First-principles data

According to rev-vdW-DF2, SiHCl(ads) → SiCl(ads) + H(ads) on the Cu(111) surface (remark: not checked against measurements) has a reaction energy E_rxn, non-interacting separate adsorbates of -0.13 eV.
At the rev-vdW-DF2 level, the reaction 1/3 Ru3(CO)12(g) + 4 O3(g) → Ru(s) + 4 CO2(g) + 4 O2(g) (remark: this method missed its lab check, putting depositions too far uphill) shows an electronic reaction energy ΔEr of -14.83 eV, a ΔG_rxn (200 °C, each gas at 1 bar) of -16.98 eV, a ΔG_rxn (300 °C, each gas at 1 bar) of -17.44 eV and a ΔG_rxn (400 °C, each gas at 1 bar) of -17.89 eV.